Calculated properties

crystal; symmetry; functional; ρλ product along the least favorable axis [×10⁻¹⁶ Ω m²]
Ta4Nb2C5; C2/m; r²SCAN; 22.8
Ca1 Ni1 P2; I-4m2; r²SCAN; 13.3
In6 La1 Y5; Immm; r²SCAN; 28.9
Mg2CuAu8; Immm; r²SCAN; 15.6